Simulation summary

With hybrid DFT (HSE06), we obtain for ReTe2Cl12 (P-1, #2) (uniaxially strained by -1.2% along [001]) a magnetization M of 0.20 μ_B/atom.
With HSE12s, we obtain for A-type Tb2O3 ((0001)-plane biaxial strain: +2%) a magnetization M of 2.40 μ_B/atom.
Calculations on CrV2MoO6 (R3) (-2.4% biaxial strain in the (0001) plane) with MS0 (remark: doubtful) yield a magnetization M of 0.01 μ_B/atom.
With hybrid DFT (HSE06), we obtain for Mn5Si2Al (I4/mmm, #139) (remark: doubtful: it relaxed to a cell whose proportions differ from the given one's by over 8%) a magnetization M of 2.43 μ_B/atom.